When gaseous AsCl2(SMe) (name: dichloro(methanethiolato)arsine) is calculated with B2GP-PLYP-D3(BJ)//ωB97X-D3(BJ) (remark: not checked against measurements), the ionization energy without geometry relaxation is 9.53 eV, the adiabatic IE is 9.12 eV, the vertical electron affinity (VEA) is 0.16 eV, the electron affinity E(optimized neutral) − E(optimized anion) is 1.62 eV and the negative-ion vertical detachment energy is 3.05 eV.
When gaseous Ni(NH3) (name: amminenickel) is calculated with B2GP-PLYP-D3(BJ)//ωB97X-D3(BJ) (remark: not checked against measurements; a ground state's spin is unsure; not a one-electron transition, so may not be a spectrum's first strong band), the ionization energy without geometry relaxation is 5.70 eV and the vertical electron affinity (VEA) is 0.31 eV.
We ran ωB97M-V//ωB97X-D3(BJ) on gaseous TaCl3(OiPr) (name: trichloro(isopropoxo)tantalum) (remark: not checked against measurements) and found that its ionization energy without geometry relaxation is 7.20 eV, its adiabatic IE is 6.34 eV and its vertical electron affinity (VEA) is 0.83 eV.
When gaseous Cu(CO)3 (name: tricarbonylcopper) is calculated with CCSD(T)//ωB97X-D3(BJ) (remark: not checked against measurements), the ionization energy without geometry relaxation is 5.93 eV, the adiabatic IE is 5.91 eV, the vertical electron affinity (VEA) is 0.80 eV, the electron affinity E(optimized neutral) − E(optimized anion) is 1.00 eV and the negative-ion vertical detachment energy is 1.01 eV.
When gaseous BCl2(OPh) (name: dichloro(phenoxy)borane) is calculated with PBE0-D3(BJ)//ωB97X-D3(BJ) (remark: not checked against measurements), the ionization energy without geometry relaxation is 9.16 eV, the adiabatic IE is 8.68 eV, the electron affinity E(optimized neutral) − E(optimized anion) is 0.24 eV and the negative-ion vertical detachment energy is 1.74 eV.
We ran ωB97M-V//ωB97X-D3(BJ) on gaseous PMe (name: methylphosphorus) (remark: not checked against measurements) and found that its ionization energy without geometry relaxation is 8.86 eV, its adiabatic IE is 8.67 eV, its vertical electron affinity (VEA) is 0.56 eV, its electron affinity E(optimized neutral) − E(optimized anion) is 0.63 eV and its negative-ion vertical detachment energy is 0.64 eV.
We ran r2SCAN-D4//ωB97X-D3(BJ) on gaseous N2H (name: diazenyl radical) (remark: not checked against measurements; the neutral has a lower form) and found that its ionization energy without geometry relaxation is 9.58 eV and its adiabatic electron affinity (anion is a weakly bound complex of fragments) is 0.76 eV.
When gaseous SnHI (name: hydridoiodotin) is calculated with CCSD(T)//ωB97X-D3(BJ) (remark: not checked against measurements), the ionization energy without geometry relaxation is 8.81 eV, the adiabatic IE is 8.71 eV and the electron affinity E(optimized neutral) − E(optimized anion) is 1.60 eV.
We ran ωB97M-V//ωB97X-D3(BJ) on gaseous MoSF2 (name: difluorosulfidomolybdenum) (remark: not checked against measurements) and found that its ionization energy without geometry relaxation is 9.43 eV, its adiabatic IE is 9.02 eV, its vertical electron affinity (VEA) is 1.90 eV, its electron affinity E(optimized neutral) − E(optimized anion) is 2.21 eV and its negative-ion vertical detachment energy is 2.44 eV.
We ran PBE0-D3(BJ)//ωB97X-D3(BJ) on gaseous BH(AsH3) (name: (arsine)hydridoboron) (remark: not checked against measurements; a ground state's spin is unsure; a species has a lower, rearranged form; the neutral has a lower form) and found that its ionization energy without geometry relaxation is 7.15 eV, its adiabatic ionisation energy to the rearranged cation is 6.42 eV, its vertical electron affinity (VEA) is 0.16 eV and its AEA with rearrangement upon electron attachment is 3.66 eV.
We ran ωB97M-V//ωB97X-D3(BJ) on gaseous Ga(O)Me (name: methyloxogallium) (remark: not checked against measurements) and found that its ionization energy without geometry relaxation is 9.44 eV, its adiabatic IE is 9.15 eV, its electron affinity E(optimized neutral) − E(optimized anion) is 0.52 eV and its negative-ion vertical detachment energy is 1.47 eV.
We ran ωB97M-V//ωB97X-D3(BJ) on gaseous BCl(NMe3) (name: chloro(trimethylamine)boron) (remark: not checked against measurements) and found that its ionization energy without geometry relaxation is 6.79 eV and its adiabatic IE is 6.06 eV.